Computed values

crystal; space group; case; method; remark; result
4H-SiC; -; arsenic-vacancy pair (As_Si–V_Si), Si h site and Si k site, spin polarization 3 μB at q=0, 2 μB at q=-1, metastable atomic arrangement at q=-1; r²SCAN; "the same atoms are lower as another defect; the spin is unsure; such values missed their lab check"; "emission width at 0 K (electron capture at charge 0) 0.32 eV; emission width at 0 K (hole capture at charge -1) 0.34 eV"
fluorinated m-HfO2(001) with a bridging-F coverage of 7.6 nm⁻², subsequently modified by exchanging O for 2 F at 0.9 nm⁻²; -; recoil ejection of HfF from the surface, HfF (bridging ligands included) kicked normal to and out of the surface, 5 Hf-O, 1 Hf-F and 1 F-Hf bonds to the surface, Hf lying 2.23 Å below the top atom, 1.06 nm² lateral cell, 0 K; r²SCAN; -; "mean Bader charge of the F bonded to it (before the kick) -0.74 e; mean Bader charge of the Hf bonded to it (before the kick) 2.74 e; mean Bader charge of the O bonded to it (before the kick) -1.29 e"
ALD surface step CH3OH* + O* → CH3O* + OH* on Mo(110) with 10.7 nm⁻² of preadsorbed O; -; 1.12 nm² of surface per periodic cell; optB88-vdW//rev-vdW-DF2; "the same calculation in rev-vdW-DF2 missed its lab check on clean surfaces' barriers; the layer has a lower arrangement that the search missed; the layer rearranges into a higher form than its reference, and a lower one may exist"; "activation barrier from the separately adsorbed reactants 0.62 eV; energy of the transition state less that on the clean surface, both relative to the gas 0.75 eV"
calcium- and tin-codoped wurtzite AlN, with 25% and 25% of cation sites occupied, respectively; -; 0 GPa, Al24Ca12Sn12N48 quasirandom supercell, single configuration, one polar domain; r²SCAN; the same calculation in r2SCAN+rVV10 missed its lab check; "piezoelectric constant d33 11.6 pm/V; piezoelectric constant d31 -5.0 pm/V; piezoelectric constant d15 -5.2 pm/V; piezoelectric constant d33,f of a clamped film (along c) 7.07 pm/V"
NiSi; Pnma; O substituting for Si in an off-center position; r²SCAN; -; "relaxation volume (192-site supercell) 2.0 Å³; distance from the defect atom to the nearest Si atom 1.73 Å; displacement of the O defect atom from the center of its site 1.44 Å; Bader charge of the O defect atom -1.40 e"
alpha-quartz SiO2; P3221; S on O's site next to interstitial Cu, charge 0, spin 1/2, about C1 symmetry, nucleus: O with 2 Si at 1.62 to 1.63 Å, 4.48 Å from the atom with the most spin; r²SCAN on HSE06 geometries; this charge is never the stable one; "quadrupole coupling eQVzz/h of ¹⁷O -4.75 MHz; net spin on the atom (in its Voronoi cell) 0.016 electrons"
bare W(110); -; band of the antisymmetric C-H stretch of CH2 bonded to C and Ru (2 modes per cell) at the reacting site after the step Ru(dmbd)(CO)3 → Ru(dmbd)(CO)2* + CO* (dmbd = 2,3-dimethylbutadiene), 1.1 nm² cell; GGA-PBEsol; "such values missed their lab check in r2SCAN+rVV10; the product may have lower forms"; harmonic wavenumber (intensity-weighted mean) 3124 cm-1
amorphous In-Ga-Zn-O (In:Ga:Zn = 2:3:1); -; "In atom (neighbours O at 2.10, 2.10, 2.13, 2.21 and 2.33 Å; nearest metal In at 2.99 Å; 1.94 Å from the defect) at an O vacancy with one H 3.0 Å away (charge 0; as H on metal; the missing O was bonded to 2 In, 1 Ga and 1 Zn; the metals nearest to the vacant site are In at 1.9 Å, In at 2.0 Å, In at 2.6 Å, In at 2.9 Å and In at 3.4 Å)"; LAK on r²SCAN geometries; "not checked against measurements; a learned potential made the glass; the structure isn't a minimum in HSE06; the isotropic part lacks core polarization; this form is never the stable one in HSE06"; "isotropic ¹¹⁵In hyperfine coupling 889 MHz; principal ¹¹⁵In hyperfine value (smallest in size) 836 MHz; principal ¹¹⁵In hyperfine value (middle in size) 837 MHz; principal ¹¹⁵In hyperfine value (largest in size) 993 MHz"
bare Ru(0001); -; "Cl atom (bonded to Si, and to Ru of the surface; one of 2 alike) of intact adsorbed SiMeCl3, coverage 0.99 per nm²"; r²SCAN ΔSCF on r²SCAN+rVV10 geometries; "not checked against measurements; at best metastable, as a reacted form is lower"; "core-level Cl 2p3/2 binding-energy shift (relative to Cl bonded to Si in gaseous SiMeCl3, after adding the adsorbate-free surface's work function) -0.80 eV; initial-state part of the Cl 2p3/2 shift (relative to Cl bonded to Si in gaseous SiMeCl3, after adding the adsorbate-free surface's work function) 1.79 eV; final-state (screening) part of the Cl 2p3/2 shift (relative to Cl bonded to Si in gaseous SiMeCl3, after adding the adsorbate-free surface's work function) -2.59 eV"
Si(111), with one OH on each top Si atom; -; ordered monolayer of the aminosilane C8H21NSi (O-H* + R-SiMe2(NMe2) → O-SiMe2R* + HNMe2, R = butyl), 2.23 molecules per nm², 2 per cell; rev-vdW-DF2; -; "number of gauche bonds in the tails 0 per cell; mean number of bonds to the surface 1 per molecule; mean bond length from the molecule's Si to the surface's O 1.67 Å"
amorphous-phase HfAl2O5; -; one triplet O2 molecule, most stable site in a single supercell, center 2.04 Å from the nearest unperturbed host atom, shortest guest–host distance d(O–O) = 2.21 Å, static; r²SCAN+rVV10; "a learned potential made the glass; bonds of the glass change; the search can miss sites where the gas takes an electron or reacts; the gas is partly an ion, which semilocal DFT favours; some of the gas's spin passes to the glass"; "Bader charge of the molecule -0.40 e; share of the free molecule's spin that stays on it 0.80; bond length in the molecule 1.249 Å; largest displacement of an atom of the glass 0.66 Å; strain energy of the glass 0.72 eV"
reaction Rh(EtCp)(cod)* + O* → Rh(EtCp)* + cyclo[CH(O)CH2CH2CHCHCH2CH2CH]* on Rh(100); -; cod: 1,5-cyclooctadiene; rev-vdW-DF2; "this method missed its lab check; an adsorbed state has a lower form, perhaps behind a barrier; only an estimate, as no saddle converged"; activation barrier from the separately adsorbed reactants 3.50 eV
amorphous In-Ga-Zn-O (In:Ga:Zn = 1:2:1); -; "In atom (bonded to 4 O; 3.83 Å from the defect) at an O vacancy holding one H (charge +1; as H on metal; the missing O was bonded to 1 In and 2 Ga; nearest metals Ga at 1.6 Å, Ga at 2.8 Å, In at 2.8 Å, In at 2.9 Å and Zn at 3.2 Å)"; r²SCAN; "not checked against measurements; a learned potential made the glass; without the cell's charged background, about 0.2 eV higher per unit of positive charge; with the core hole its sign may differ"; "initial-state In 1s binding-energy shift (relative to its element's mean in the defect-free film) -0.19 eV; initial-state In 1s binding-energy shift (relative to the same atom without the defect) 0.11 eV"
transition state of the gas-phase abstraction Rh(EtCp)(chd) + OH → Rh(cyclo[CH2CHCHCHCHCH])(EtCp) + H2O; -; "doublet path; chd: 1,3-cyclohexadiene"; ωB97X-D3(BJ); -; "magnitude of the imaginary frequency 1667 cm-1; Rh-O distance (additional bond between the two reactants) 2.10 Å; Rh-O Mayer bond order (additional bond between the two reactants) 0.50; total Hirshfeld charge on the first reactant's atoms 0.17 e; net spin population on the first reactant's atoms 0.93"
one additional C atom incorporated in an amorphous W36Si14N50 matrix; -; average over structural realizations, tunnelling omitted; r²SCAN + harmonic transition-state theory; "not checked against measurements; a cell of the glass isn't fully settled; the settled glass's own saddles weren't calculated, which makes the barrier unsure; a most stable site has a host atom moved to another place, and a lower one may have been missed; the glass itself settled at a site, which makes this unsure; the glass itself settled at a saddle, which makes this unsure; leaves out a cell with no converged saddle; for H in metallic glasses such barriers are mostly above the measured ones; a learned potential made the glass; may be off by several orders of magnitude"; "log10 of the diffusivity in m²/s (25 °C) -67.3; log10 of the diffusivity in m²/s (100 °C) -55.1; log10 of the diffusivity in m²/s (400 °C) -33.5"
β-Si3N4; P63/m; Ge on Si's site next to P on Si's site, net spin 1 μB at charge -2 and 0 μB at charge -3; HSE06 + one-dimensional multiphonon theory; "it has rearranged away from the named sites; one charge is never the lowest (negative U); the pair isn't bound at some charges; the repulsion is overstated; such values missed their lab check badly, and real capture can be far faster"; "direct multiphonon capture cross-section at 300 K (electron capture at charge -2) 1e-20 cm²; direct multiphonon capture cross-section at 150 K (electron capture at charge -2) 3.6e-22 cm²; direct multiphonon capture cross-section at 450 K (electron capture at charge -2) 4.6e-20 cm²; direct multiphonon capture coefficient at 300 K (electron capture at charge -2) 1.4e-13 cm³/s; activation energy of the capture cross-section near 300 K (electron capture at charge -2) 0.11 eV"
amorphous gallium-zinc oxide (2:1 Ga:Zn); -; "Zn atom (with a share of the trapped electrons; neighbours O at 1.93, 1.97 and 2.16 Å; nearest metal Ga at 2.37 Å; 4.59 Å from the defect) at an O vacancy holding one H (charge -1; as H on metal; the missing O was bonded to 2 Ga and 1 Zn; nearest metals Zn at 1.8 Å, Ga at 1.8 Å, Ga at 2.4 Å, Ga at 3.0 Å and Ga at 3.2 Å)"; HSE06 ΔSCF on r²SCAN geometries; "not checked against measurements; a learned potential made the glass; it may ionize in a larger cell; metals trap two of the electrons; without the cell's charged background, about 0.2 eV higher per unit of positive charge"; core-level Zn 2p binding-energy shift (relative to its element's mean in the defect-free film) -0.68 eV
solid Yb(C2H12B2N)2(thf)2 (C2H12B2N has SMILES [BH3-][N+]([BH3-])(C)C); -; 4 formula units per primitive cell of the P21/c molecular crystal; rev-vdW-DF2; the crystal's bond lengths may be wrong, to judge by measurements; "mean Yb-O bond length 2.300 Å; mean Yb-B bond length 2.771 Å; shortest intermolecular B-H contact 2.81 Å; shortest intermolecular H-H contact 2.12 Å; shortest intermolecular C-H contact 2.92 Å"
oxidation of the Si–Ge bond in SiH3-GeH3 (a cluster model of SiGe) by aqueous H2O2 in the presence of HF; -; 3 additional explicit water molecules, 1 M preassociated etchant, stepwise oxidation; r²SCAN-D4/SMD//B3LYP-D4; "this method missed its lab check; the change with temperature is unreliable; ωB97M-V's barriers for Ge and SiGe are far above those from measured etch rates"; log10 of the Eyring rate per bond in s⁻¹ (80 °C, 1 mol/L of preassociated etchant) -1.9
zinc-blende AlAs; F-43m; Zn migration by the interstitial mechanism, path: the lowest for long-range travel, charge +2; GGA-PBEsol; not checked against measurements; "migration barrier 0.54 eV; migration volume (positive if pressure raises the barrier) 0.8 Å³; slope of the migration barrier with tensile biaxial strain in the (001) plane -4 meV/%; slope of the migration barrier with tensile strain under uniaxial stress along [110] (minimum over orientations) -6 meV/%; slope of the migration barrier with tensile strain under uniaxial stress along [110] (maximum over orientations) 2 meV/%"
reaction HfCpCl3* + H* → HfCl3* + CpH* on Hf/N-terminated HfN(100); -; -; RPBE//rev-vdW-DF2; this method puts whole depositions too far uphill; reaction energy (each species adsorbed separately) 1.10 eV
the gas-phase dissociative electron attachment e⁻ + PH(NEt2)2 → P(NEt2)2⁻ + H; -; -; PBE0-D3(BJ)//ωB97X-D3(BJ); not checked against measurements; thermochemical threshold energy at 0 K 2.57 eV
interstitial F at the (103)[010] symmetric tilt grain boundary in C11b MoSi2; -; one solute atom per 0.99 nm²; r²SCAN; not checked against measurements; free-surface segregation energy from an interstitial site in bulk MoSi2 (negative if bound) (solute left where the cleavage finds it) -6.03 eV
amorphous In-Ga-Zn oxide (In:Ga:Zn = 2:1:2); -; "O atom (bonded to 1 In and 2 Zn; 3.78 Å from the defect) at an O vacancy with one H 3.5 Å away (charge -1; as H on metal; the missing O was bonded to 2 In and 1 Zn; the metals nearest to the vacant site are In at 1.6 Å, Zn at 1.7 Å, Zn at 1.8 Å, In at 3.6 Å and Zn at 4.0 Å)"; LAK on r²SCAN geometries; "such values missed their lab check; a learned potential made the glass; metals trap two of the electrons, and in HSE06 such forms are almost never as stable as charge +1"; quadrupole coupling C_Q of ¹⁷O 4.57 MHz